First-principles data

Compound; System; Method; Largest spin moment on one atom [μB]; Energy relative to the unstrained cell [meV/atom]; Mean in-plane stress, positive in tension [GPa]; lab value
ilmenite TiNiO3; biaxially strained by -2.4% in the (0001) plane; PBE; 1.517; 14.48; -9.240; unstrained TiNiO3 (trigonal, R-3): ordered moment 2.2 μB (for Ni, 4.2 K)